Simulation summary

We ran MACE-MPA-0 (machine-learned potential) on TiRh5Zn2 (space group I4/mmm) and found that its formation enthalpy is -0.5 eV atom⁻¹. When a (11-20)-oriented surface of CoPt2Ni2Si4 (space group P3m1) (3.9 Å thick layer) is calculated with DFT-LDA (remark: doubtful: it includes the strain energy of another functional's geometry), the γ_surf is 1.8 J/m². When a neutral S-site vacancy (VS) in KNa2PO3S (space group Cm) (32-site supercell) is calculated with GGA-PBEsol, the calculated max. energy gap near E_F is 2.391 eV and the calculated E_LUMO − E_HOMO is 2.391 eV. When the (001) surface of Sr3SeTe2 (space group Immm) (13.8 Å film) is calculated with GGA-PBEsol, the E_vac − E_CBM is 2.9 eV. We ran r²SCAN+rVV10 on ScInSnF6 (space group P3) (remark: doubtful; without LO-TO splitting) and found that its highest Γ-point phonon frequency is 517 1/cm. When substitutional Se on the S site (SeS) (next to 3 Mg and 1 Zn) in Mg2Zn3S5 (space group Imm2) (1 out of 15) is calculated with HSE, the calculated max. energy gap near E_F is 3.587 eV and the calculated E_LUMO − E_HOMO is 3.587 eV. When a (11-20)-oriented surface of Cd5S4Se (space group R-3m) (5.8 Å thick layer) is calculated with r²SCAN, the calculated band gap E_g is 0.0 eV. We ran optPBE-vdW on substitutional Zn on the Ni site (ZnNi) in NbNiTe5 (space group P2_1/m) (1 out of 4) (remark: doubtful: it includes the strain energy of another functional's geometry) and found that its substitution energy E_sub is 0.6 eV. We ran SOGGA on Ba4GaFeSe2 (space group Pm) (remark: doubtful: it includes the strain energy of another functional's geometry) and found that its ΔH_mix relative to Ba2GaSe (Cmcm) and Ba2FeSe (Cmcm) is 11.19 meV atom⁻¹. When a neutral Zn-site vacancy (VZn) (site 6 of 7) in CdZn7O8 (space group P3m1) (relative to the pure elements, supercell of 64 atoms) is calculated with MACE-MPA-0 (machine-learned potential), the energy of formation is 4.2 eV. We ran r²SCAN on LaPd6Sb (space group P4/mmm) and found that its unit cell dimension a is 4.157 angstrom, its c-axis length is 8.074 angstrom, its crystallographic density D_x is 10.70 g/cc, its mean NN distance is 2.840 angstrom and its mean interatomic distance between palladium and its 12 nearest neighbouring atoms is 2.913 angstrom. We ran r²SCAN on ScZrRuGa (space group P4mm) and found that its DOS within ~0.4 eV of E_F is 0.358 states/eV per atom.